Computed values

CuInP2S6-type monolayer of AgBiP2Se6 at the transition state of uniform polarization reversal, the polar form is taken with its dipole pointing up, doped by two symmetric gates, carriers at 300 K, atoms held fixed / PBEsol (remark: not checked against measurements) / electronic free energy relative to its polar form with 10×10¹³ holes per cm² -15.02 meV per 10-atom cell / electronic free energy relative to its polar form with 3×10¹³ holes per cm² 25.87 meV per 10-atom cell / electronic free energy relative to its polar form with 1×10¹³ holes per cm² 36.93 meV per 10-atom cell / electronic free energy relative to its polar form with no carriers 42.37 meV per 10-atom cell / electronic free energy relative to its polar form with 1×10¹³ electrons per cm² 43.44 meV per 10-atom cell / electronic free energy relative to its polar form with 3×10¹³ electrons per cm² 43.68 meV per 10-atom cell